DFT results

According to r²SCAN, orthorhombic Ca2Pd4Sn3 (Cmce, orthorhombic) has an average interband ε2 from 800 to 2500 nm of 43.5, an average 700–1350 nm optical absorption per particle volume for a small spherical nanoparticle in water of 4.6 μm² per μm³ and an average 400–700 nm optical absorption per particle volume for a small spherical nanoparticle in water of 29.6 μm² per μm³.